At the r2SCAN+rVV10 level, the KBa₆CaBi₃Te₃ (01-12) surface (R3) shows a surface energy σ of 0.5 J/m^2.
At the r2SCAN+rVV10 level, the α′-P₄Se₃ (001) surface shows a surface energy σ of 0.2 J/m^2.